First-principles data

P₄ScYZr₂ (space group P2/m, monoclinic) by r2SCAN meta-GGA → mean Bader basin volume V_Bader of Y 14.2 Å³, mean Bader basin volume V_Bader of Sc 10.9 Å³, mean Bader basin volume V_Bader of Zr 13.7 Å³, mean Bader basin volume V_Bader of P 26.0 Å³
tricopper silicide (space group Cmmm, orthorhombic) by r2SCAN meta-GGA → stiffness matrix element C44 73.7 GPa, stiffness matrix element C55 47.1 GPa, stiffness matrix element C66 92.1 GPa
Ti(SO₄)₂·2H₂O (space group P2₁/c, monoclinic) by r²SCAN+rVV10 shifted to the HSE06 gap → zero-frequency electronic refractive index 1.76, electronic dielectric constant 3.08, refractive index at a wavelength of 589 nm 1.80, birefringence Δn at long wavelengths 0.056, optical anisotropy Δn (589 nm) 0.072, Abbe number Vd 24
LaSe₄Tl₅ (space group C2/m, monoclinic) by r²SCAN+rVV10 → mean atomic volume 31.5 A^3/atom
CsNiBr4 (space group C2/m) by r²SCAN+U+rVV10 → magnetic moment per atom 0.00 μ_B/atom
cobalt trifluoride (space group C2/m, monoclinic) by r²SCAN+U+rVV10 shifted to the HSE06 gap → refractive index at 44° from [001] at a wavelength of 589 nm 1.55, real part of the refractive index for E ∥ b at 589 nm 1.65, refractive index at 589 nm in a direction 26° from the a axis 1.78 [expt.: CoF3 (R-3c): refractive index 1.703 (at 589 nm, in the basal plane)]
CMg₂NZr₄ (space group P-3m1, trigonal) by r2SCAN meta-GGA → mean atomic volume 18.7 A^3/atom
GaIrSrZn₂ (space group P4/mmm, tetragonal) by r2SCAN meta-GGA → bulk modulus B 84 GPa
C₃Sc₆Se₂ (space group C2/m, monoclinic) by r2SCAN meta-GGA → selenium electric field gradient (Vzz) 1.47 ×10²¹ V/m², Se-site field-gradient asymmetry parameter 0.03
CoSi₃Y₂ (space group P6/mmm, hexagonal) by r2SCAN meta-GGA → G 79.8 GPa, modulus of elasticity 193 GPa, Poisson ratio (ν) 0.21, crystallographic density Dx 4.83 g/cm3, modulus of hydrostatic compression 107 GPa, universal anisotropy index (5G_V/GR + KV/KR − 6) 0.30
Co₄GaGe₃Y₂ (space group P-4m2, tetragonal) by r2SCAN meta-GGA → Y 4d projected DOS at the Fermi level (states/eV per Y atom) 0.66, Co 3d projected DOS at the Fermi level (states/eV per Co atom) 0.96, Ga 4s projected DOS at the Fermi level (states/eV per Ga atom) 0.035, Ga 4p projected DOS at the Fermi level (states/eV per Ga atom) 0.45, Ge 4s projected DOS at the Fermi level (states/eV per Ge atom) 0.029, Ge 4p projected DOS at the Fermi level (states/eV per Ge atom) 0.32
NbNiSb (space group Pnma, orthorhombic) by r2SCAN meta-GGA → plasma frequency 1.60 eV, root-mean-square Fermi velocity 4.07 ×10⁵ m/s, ρ·λ 80.9 ×10⁻¹⁶ Ω m², smallest intraband plasma frequency 1.49 eV, largest principal value of ωp 1.66 eV, product of resistivity and electron mean free path along the most favourable axis 76.9 ×10⁻¹⁶ Ω m²
ordered VW₀.₅Mo₀.₅ (space group P4/mmm, tetragonal) by r2SCAN meta-GGA → imaginary part of the interband dielectric function at 0.5 eV 45, imaginary part of the interband dielectric function at 0.75 eV 31, imaginary part of the interband dielectric function at 1 eV 28, imaginary part of the interband dielectric function at 1.25 eV 26, imaginary part of the interband dielectric function at 1.5 eV 27, imaginary part of the interband dielectric function at 2 eV 26
Br₂O₃Sb₂Zn (space group P-1, triclinic) by r²SCAN+rVV10 → mean Bader basin volume V_Bader of Zn 10.4 Å³, mean Bader basin volume V_Bader of Sb 22.3 Å³, mean Bader basin volume V_Bader of O 13.3 Å³, mean Bader basin volume V_Bader of Br 37.1 Å³
AlCu₂Zn₈ (space group C2/m, monoclinic) by r2SCAN meta-GGA → plasma frequency 8.44 eV, root-mean-square Fermi velocity 11.8 ×10⁵ m/s, ρ·λ 8.65 ×10⁻¹⁶ Ω m², smallest intraband plasma frequency 6.51 eV, largest principal value of ωp 9.33 eV, product of resistivity and electron mean free path along the most favourable axis 7.09 ×10⁻¹⁶ Ω m²
NaAuCl6 (space group C2/m) by r²SCAN + spin-orbit coupling → spin-orbit-induced spin splitting in the valence band 0.00 meV, valence-band spin-splitting constant 0.00 eV Å, spin splitting of the conduction band 0.00 meV, conduction-band spin-splitting constant α 0.00 eV Å